First-principles data

PdCuPO (space group P4/nmm) | r2SCAN | lowest zone-center optical phonon frequency (negative if imaginary) 42.86 1/cm
HgSnN$_{2}$ (space group I$\bar{4}$2d, No. 122), constrained to the CdSnN$_{2}$ lattice | optB88-vdW | lowest zone-center optical phonon frequency (negative if imaginary) 56.75 1/cm
MnRhPtGa (space group F$\bar{4}$3m, No. 216) | HSE06 | lowest zone-center optical phonon frequency (negative if imaginary) 148.8 1/cm
ZrNi$_{2}$Si$_{2}$ (space group I4/mmm, No. 139), under an applied pressure of 10 GPa | PBEsol | lowest zone-center optical phonon frequency (negative if imaginary) 190.5 1/cm